Computed values

We ran transition-state theory with Eckart tunneling on r2SCAN-D4//ωB97X-D3(BJ) on the homogeneous gas-phase silylation step CuI + SiHCl₃ → Cu(SiCl₃) + HI (remark: not checked against measurements) and found that its log₁₀[k_∞(100 °C)/(cm³ molec⁻¹ s⁻¹)] is -21.1, its log₁₀[k_∞(200 °C)/(cm³ molec⁻¹ s⁻¹)] is -18.7, its log₁₀[k_∞(300 °C)/(cm³ molec⁻¹ s⁻¹)] is -17.1 and its log₁₀[k_∞(400 °C)/(cm³ molec⁻¹ s⁻¹)] is -16.0. We ran transition-state theory with Eckart tunneling on PBE0-D3(BJ)//ωB97X-D3(BJ) on the protonolysis reaction SiCl₄(g) + CH₃SH(g) → SiCl₃SCH₃(g) + HCl(g) (remark: the same calculation in ωB97M-V missed its lab check on rates) and found that its log₁₀[k_∞(100 °C)/(cm³ molec⁻¹ s⁻¹)] is -29.4, its log₁₀[k_∞(200 °C)/(cm³ molec⁻¹ s⁻¹)] is -26.1, its log₁₀[k_∞(300 °C)/(cm³ molec⁻¹ s⁻¹)] is -24.0 and its log₁₀[k_∞(400 °C)/(cm³ molec⁻¹ s⁻¹)] is -22.4.